Within DD-PBE0 on HSE06 geometries, gallium-site boron paired with a gallium monovacancy in zinc blende GaAs [F-43m] (spin-1/2 center with charge -2, near-Cs symmetry) is found to have a net spin on all the As atoms of 0.85 electrons, a net spin on all the B atoms of 0.01 electrons and a net spin on all the Ga atoms of 0.13 electrons.